1. YP5 (P21/m), +0.8% uniaxial strain along [010]: MACE-MPA-0 (machine-learned potential) frequency of the lowest Γ-point optical mode (negative values denote imaginary frequencies) 88.78 cm-1
2. double perovskite Ba₂LuNbO₆: PBEsol (remark: doubtful: two programs disagree under PBEsol) frequency of the lowest Γ-point optical mode (negative values denote imaginary frequencies) -75.02 cm-1
3. ZrMo₂O₈ (Pmn2₁), under biaxial strain of -0.8% in the (001) plane: r²SCAN frequency of the lowest Γ-point optical mode (negative values denote imaginary frequencies) 21.51 cm-1, average electronic part of the relative permittivity 3.484, direction-averaged n(0) 1.867
4. ZnIr₂Ga (Fm-3m): rev-vdW-DF2 frequency of the lowest Γ-point optical mode (negative values denote imaginary frequencies) 130.2 cm-1